{"formula": "C₁₅H₁₅N₅O₄", "sg": "P-1", "xc": "r2SCAN+rVV10", "average QTAIM charge of C [e]": 0.27, "average QTAIM charge of H [e]": 0.10, "average QTAIM charge of O [e]": -0.83, "average QTAIM charge of N [e]": -0.44}
{"formula": "Ni₅Cu₂Sb", "sg": "I4/mmm", "xc": "r2SCAN meta-GGA", "average QTAIM charge of Ni [e]": -0.08, "average QTAIM charge of Cu [e]": 0.02, "average QTAIM charge of Sb [e]": 0.36}
{"formula": "Zr₂Ir₃Pt₃", "sg": "Pmmm", "xc": "r2SCAN meta-GGA", "average QTAIM charge of Zr [e]": 1.90, "average QTAIM charge of Ir [e]": -0.59, "average QTAIM charge of Pt [e]": -0.67}
{"formula": "Ag3Rh(PO4)2", "sg": "C2/m", "xc": "r2SCAN meta-GGA", "average QTAIM charge of Ag [e]": 0.72, "average QTAIM charge of Rh [e]": 1.54, "average QTAIM charge of P [e]": 3.85, "average QTAIM charge of O [e]": -1.42}
{"formula": "Ag2CuSbTe4", "sg": "I-42m", "xc": "r2SCAN+rVV10", "average QTAIM charge of Ag [e]": 0.10, "average QTAIM charge of Cu [e]": 0.22, "average QTAIM charge of Sb [e]": 0.54, "average QTAIM charge of Te [e]": -0.24}
{"formula": "Sc₄Se₃S₂", "sg": "C2/m", "xc": "r2SCAN meta-GGA", "average QTAIM charge of Sc [e]": 1.72, "average QTAIM charge of Se [e]": -1.40, "average QTAIM charge of S [e]": -1.34}
{"formula": "VRhAl₅", "sg": "P4/mmm", "xc": "r2SCAN meta-GGA", "average QTAIM charge of V [e]": 0.44, "average QTAIM charge of Rh [e]": -4.18, "average QTAIM charge of Al [e]": 0.75}
{"formula": "Pt₃Sn₂Ge₂", "sg": "C2/m", "xc": "r2SCAN meta-GGA", "average QTAIM charge of Pt [e]": -0.92, "average QTAIM charge of Sn [e]": 0.70, "average QTAIM charge of Ge [e]": 0.68}
{"formula": "Cr₃FeAl₂", "sg": "P4mm", "xc": "r2SCAN meta-GGA", "average QTAIM charge of Cr [e]": -0.19, "average QTAIM charge of Fe [e]": -0.78, "average QTAIM charge of Al [e]": 0.68}
{"formula": "LiMoSb2O8", "sg": "Cmmm", "xc": "r2SCAN+U", "average QTAIM charge of Li [e]": 0.91, "average QTAIM charge of Mo [e]": 2.74, "average QTAIM charge of Sb [e]": 3.09, "average QTAIM charge of O [e]": -1.23}
{"formula": "YPt4Au8", "sg": "I4/mmm", "xc": "r2SCAN meta-GGA", "average QTAIM charge of Y [e]": 2.03, "average QTAIM charge of Pt [e]": -0.21, "average QTAIM charge of Au [e]": -0.15}
{"formula": "MnTh2N3", "sg": "Immm", "xc": "r2SCAN meta-GGA", "average QTAIM charge of Mn [e]": 0.85, "average QTAIM charge of Th [e]": 2.20, "average QTAIM charge of N [e]": -1.75}
{"formula": "SmZnSn", "sg": "P6₃/mmc", "xc": "r2SCAN meta-GGA", "average QTAIM charge of Sm [e]": 1.46, "average QTAIM charge of Zn [e]": -0.38, "average QTAIM charge of Sn [e]": -1.08}
{"formula": "Tl₂MgHgI₆", "sg": "R3", "xc": "r2SCAN+rVV10", "average QTAIM charge of Tl [e]": 0.62, "average QTAIM charge of Mg [e]": 1.67, "average QTAIM charge of Hg [e]": 0.45, "average QTAIM charge of I [e]": -0.56}
{"formula": "La₂GeSe", "sg": "C2/c", "xc": "r2SCAN+rVV10", "average QTAIM charge of La [e]": 1.59, "average QTAIM charge of Ge [e]": -1.80, "average QTAIM charge of Se [e]": -1.38}
{"formula": "CrRuIrAl", "sg": "F-43m", "xc": "r2SCAN meta-GGA", "average QTAIM charge of Cr [e]": 1.04, "average QTAIM charge of Ru [e]": -1.08, "average QTAIM charge of Ir [e]": -2.08, "average QTAIM charge of Al [e]": 2.13}